Simulation summary

Formula, Case, Theory, Remark, Result
Si(111) with every top Si atom bearing a single H, "etch step (*Si)GeCl3 + H(g) → *Si• + GeHCl3(g) (H• breaking the last Ge-Si back bond, from the Ge side), lateral cell area of 1.15 nm²", RPBE//r²SCAN+rVV10, r2SCAN+rVV10 missed its lab check on barriers; its electronic state is in doubt; semilocal DFT tends to lower or remove radicals' barriers; the saddle covers only a later part of the step; the saddle covers only part of the step, energy barrier of the back reaction from the adsorbed products 0.98 eV
hydroxylated (101) face of α-cristobalite (SiO₂) bearing 4.9 Q³ silanols per nm², "etch step (*O)3Ti(OH) + HCl(g) → (*O)3TiCl + H2O(g) (HCl replacing OH; Ti in place of the reacting Si atom), periodic slab with a lateral area of 1.63 nm²", r²SCAN+rVV10, this method missed its lab check on barriers; a higher saddle may lie on the way; the saddle covers only a later part of the step; the saddle covers only part of the step, energy barrier for the back reaction from the adsorbed product complex 0.25 eV
an O dangling bond (backed by one Si) near the interface of SiO2 on Si0.75Ge0.25(001) strained to Si, "5.3 Å into the amorphous SiO2 from interface 1, total charge 0, reaction: O-H + H′2 → O-H′ + HH′", RPBE, one path at one site in one model; the products have a lower arrangement; the same calculation in HSE06 missed its lab check, E_TS − E_FS 2.78 eV
β-Si3N4(0001) with 6.0 NH2 and 6.0 NH per nm², "etch step (*N)SiF3 + NH3(g) → *NH + SiF3(NH2)(g) (NH3 breaking the last Si-N back bond; once the site has reacted with 2 HF), 1.50 nm² cell", r²SCAN+rVV10, this method missed its lab check on barriers; a higher saddle may lie on the way; the by-product is still bonded; the saddle covers only a later part of the step; the saddle covers only part of the step, energy barrier of the back reaction from the adsorbed products 0.65 eV
"Si0.5Ge0.5(100)-(2×1), with one H on each dimer atom", "etch step (*Ge)2SiF2 + HF(g) + H2O(g) → (*Ge)SiF3 + *GeH + H2O(g) (HF breaking the Si-Ge back bond, with H2O as the proton's relay; once the site has reacted with 1 HF), at a site where one Si atom starts bonded to F at 1.60, F at 1.60, Ge at 2.37, Ge at 2.37 Å, 1.22 nm² cell", r²SCAN+rVV10, this method missed its lab check on barriers; a higher saddle may lie on the way; one random arrangement of the alloy; the saddle covers only a later part of the step; the saddle covers only part of the step, energy barrier of the back reaction from the adsorbed products 1.44 eV
SiO₂ on Si(110), "Si dangling bond (backed by three Si, a centre of the Pb family) near the interface, 0.7 Å into the Si from interface 2, total charge 0, reaction: Si• + H2O → Si-OH + H", RPBE, "one path at one site in one model; the bonds that change differ from those named; the released atom ends up bonded, not free; the products have a lower arrangement; not checked against measurements", E_TS − E_FS 0.51 eV
"unsaturated bond on a Si atom bonded to three N atoms, close to the interface of Si₃N₄ on the polar faces of Al₀.₂₅Ga₀.₇₅N", "5.1 Å into the amorphous Si3N4 from interface 2, the N face, (000-1), of Al0.25Ga0.75N against Si3N4, total charge 0, reaction: Si• + HF → Si-F + H", HISS, "one path at one site in one model; a higher saddle may be missing; more than one step, with one saddle converged; not checked against measurements", E_TS − E_FS 0.81 eV
near-interface Si dangling bond with three O neighbours in SiO₂ on the polar 4H-SiC surfaces, "4.6 Å into the amorphous SiO2 from interface 1, the Si face, (0001), of 4H-SiC against SiO2, total charge 0, reaction: Si-Cl + H2O → Si-OH + HCl", RPBE, one path at one site in one model; an end point may not be fully relaxed; a higher saddle may be missing; the path dips below its end; the products have a lower arrangement; not checked against measurements, E_TS − E_FS 1.00 eV